Calculations on MoO2Cl2 adsorbed on a full inhibitor layer of aniline (bound by aniline → C6H6N* + H*; 4.5 per nm²), less one molecule per cell, on bare C54-TiSi2(001) (1.57 nm² cell) with r²SCAN+rVV10 (remark: a ligand has nearly transferred in the adsorbed state; the slab has a lower form) yield a minimum interatomic distance between Mo of the adsorbed molecule and Si of the substrate surface of 2.65 Å, a minimum interatomic distance between O of the adsorbed molecule and Si of the substrate surface of 1.66 Å, a height of the precursor Mo atom above the topmost heavy atom of the undisturbed layer of -3.4 Å and a net Bader charge on the adsorbed molecule of -1.67 e.